First-principles data

1. amorphous SiO2 with 1.4 free OH groups per square nanometre, reaction Si(acnac)2* + Hacnac(g) → Si(acnac)3* + H* (on O) (acnac = 4-iminopent-2-en-2-olate) at a top Si atom (originally bonded to 4 O), simulation cell with a 1.45 nm² cross-section parallel to the surface: HSE06-D3(BJ)//r²SCAN+rVV10 (remark: not checked against measurements; a state is an ion pair, not a neutral adsorbed molecule; a state may be metastable; another Si also takes a fifth neighbour, which the equation doesn't show; crowded by its periodic images; one patch of a glass that a learned potential made; the site is in a strained three-membered ring; the surface is metastable, as it has a lower form) reaction energy of the ligand uptake step -1.57 eV